Calculated properties

r²SCAN+rVV10 with HSE06 band edges run on tetragonal In(101) on top of cubic CdS(110) (remark: this method failed a lab check: a barrier's change between two metals on one substrate) finished: electron Schottky barrier = 0.35 eV, hole Schottky barrier = 1.76 eV
r²SCAN+rVV10 with HSE06 band edges run on cubic TmIn3(100) on top of tetragonal NbO2(101) (remark: this method failed a lab check: a barrier's change between two metals on one substrate; 4f levels left out) finished: electron Schottky barrier = 0.37 eV, hole Schottky barrier = 1.15 eV